Formula; Space group; Theory; Volume [Å³ per atom]
BaSc2SnO6; P4/mmm; PET-OMat-S (machine-learned potential); 14.2
CdZn3O4; P3m1; r2SCAN+D3(BJ)-ATM; 12.7